Computed values

crystal & symmetry & theory & Hubbard-I f-to-conduction-band excitation energy [eV] \\
\hline
YbNiAl & P-62m, No. 189 & DFT-PBEsol & 5.3 \\
YbGa4 & C2/m & DFT-PBEsol & 0.9 \\
CeP5 & P2_1/m, No. 11 & DFT-PBEsol & 2.4 \\
AlB2-type YbB2 & - & DFT-PBEsol & 4.4 \\
CeCo6Ni6B6 & R-3m, No. 166 & DFT-PBEsol & 1.4 \\
SmN & Fm-3m, No. 225 & DFT-PBEsol & 5.2 \\
PmTaO4 & P2_1/c, No. 14 & DFT-PBEsol & 7.1 \\